First-principles data

Within r²SCAN, a carbon-on-nitrogen substitution (C_N) (next to 1 In, 3 Sc and 2 Y) in In3N8Sc3Y2 (space group Cmm2, orthorhombic) (1 out of 16) is found to have a net magnetic moment of the simulation cell (spin only) of 1 μB and a largest single-site spin moment (m_max) of 0.544 μB. Within DFT-LDA, a neutral Mg vacancy (site 1 of 3) in Mg3Cd2Zn3O8 (space group Cm) (32-atom cell) is found to have a net magnetic moment of the simulation cell (spin only) of 0.000 μB and a largest single-site spin moment (m_max) of 0.000 μB.